Simulation summary

Task: estimate the r²SCAN+rVV10 result for Cs2Pt (P63/mmc).
Answer: net spin moment 0.00 Bohr magnetons per atom

Task: estimate the r²SCAN result for Ge3SiO8 (I-42m).
Answer: bulk modulus K 66 GPa

Q: What does r²SCAN give for CsMg4B3N6 (P21/c)?
A: The net spin moment is 0.00 Bohr magnetons per atom.

Q: What does HSE06 give for triclinic Ga₂₇As₂₅N₂ (P1, #1)?
A: The formation energy is -0.40 eV atom⁻¹.

Task: estimate the r²SCAN result for BaCaNI (R3m).
Answer: atomic volume 27.0 A^3/atom

Q: What does r²SCAN give for AgNiO2 (P21/m)?
A: The area fraction of the dominant facet family in the Wulff shape is 67 %.

Task: estimate the r²SCAN+rVV10 result for orthorhombic Ti₃Sn₄OsO₁₆ (Pmmm, #47).
Answer: density 6.54 g/cm^3, energy relative to competing phases 40 meV per atom and cohesive energy per atom 5.79 eV atom⁻¹

Q: What does r²SCAN give for the (012) surface of Pt2Al (Pnma)?
A: The workfunction is 5.00 eV.

Task: estimate the r²SCAN result for PbCd2S3 (P-3m1).
Answer: bulk modulus K 73 GPa

Task: estimate the r²SCAN result for the hexagonal La₅Ge₃ (101̄2) surface (P6₃/mcm, #193).
Answer: surface formation energy 0.80 J/m^2

Q: What does r²SCAN give for the (213) face of tetragonal Ca₃O(CO₄) (I4/mcm, #140) (remark: may be polar)?
A: The surface formation energy is 1.08 J/m^2.

Q: What does r²SCAN give for monoclinic YSnF₇ (P2₁, #4)?
A: The CB to CB+1 separation ΔE at the CBM k-point is 0.97 eV, the smallest separation ΔE_min to the next band for near-edge hole states is 0.00 eV, the mh* along the lightest direction is 8.73 m₀, the magnitude of the exchange splitting of the valence band edge is 0.00 eV and the vertical energy spacing from the valence band edge to the next band below is 0.12 eV.

Task: estimate the r²SCAN+rVV10 result for tetragonal Ba₂Ge₂Te (I4̄2d, #122).
Answer: formation energy -1.04 eV atom⁻¹

Task: estimate the r²SCAN result for RhCdSn (P4/nmm).
Answer: density 9.24 g/cm^3, energy relative to competing phases 42 meV per atom, cohesive energy per atom 3.55 eV atom⁻¹ and DOS at the Fermi level 0.61 per eV per atom

Q: What does r²SCAN+rVV10 give for Ba19Se21 (C2/m)?
A: The density is 4.96 g/cm^3, the energy relative to competing phases is 22 meV per atom and the cohesive energy per atom is 4.74 eV atom⁻¹.

Q: What does PBEsol give for Al6Zr20N15 (Amm2)?
A: The atomic volume is 13.8 A^3/atom.

Task: estimate the r²SCAN result for CsNb4O10 (P-1).
Answer: bulk modulus K 42 GPa

Task: estimate the HSE06 result for TiSn2O6 (Pnn2).
Answer: net spin moment 0.00 Bohr magnetons per atom

Q: What does r²SCAN+rVV10 give for the hexagonal AlSb₃ (101̄0) surface (P6₃mc, #186)?
A: The surface formation energy is 0.21 J/m^2.

Task: estimate the derived from the study of a defect (r²SCAN, against HSE06's band edges), and from the study of self-trapping (r²SCAN, with the carrier's self-interaction removed) result for interstitial H in CaIn2O4 (Fd-3m).
Answer: hole-to-proton replacement energy -1.17 eV

Q: What does r²SCAN give for the α-IrSn₄ (011̄2) surface?
A: The surface formation energy is 0.79 J/m^2.

Q: What does r²SCANh give for monoclinic CdAl₁₂Sn₅O₂₄ (Pm, #6)?
A: The calculated Eg is 3.56 eV.

Q: What does r²SCAN+rVV10 give for rhombohedral PbSn₇Te₈ (R3m, #160)?
A: The net spin moment is 0.00 Bohr magnetons per atom.

Q: What does r²SCAN give for monoclinic Mo₂SiSe₄S₂ (P2₁/c, #14)?
A: The formation energy is -0.73 eV atom⁻¹.

Task: estimate the r²SCAN+U result for triclinic Ca₇Mn₈BTe₈O₄₈ (P1, #1).
Answer: density 4.67 g/cm^3 and energy relative to competing phases 41 meV per atom

Task: estimate the r²SCANh result for orthorhombic In₂SiO₅ (Pnnm, #58).
Answer: atomic volume 14.2 A^3/atom

Q: What does HSE06 give for monoclinic Zn₃Al₄O₉ (C2/m, #12)?
A: The calculated Eg is 5.12 eV.

Task: estimate the r²SCAN result for the (31-1) surface of CdGa4O7 (C2/c).
Answer: surface formation energy 1.14 J/m^2

Q: What does r²SCAN give for the (001) surface of CuPd2Te2 (C2)?
A: The workfunction is 4.78 eV.

Task: estimate the r²SCAN result for monoclinic In₂TiO₂ (C2/m, #12).
Answer: formation energy -1.87 eV atom⁻¹

Task: estimate the r²SCAN result for neutral V_N in orthorhombic Hf₃N₄ (Imma, #74).
Answer: change in total cell magnetization due to one vacancy 0.00 Bohr magnetons

Q: What does r²SCAN give for tetragonal GdMnBi₂ (P4/nmm, #129)?
A: The elastic shear modulus is 35 GPa and the E-modulus is 87 GPa.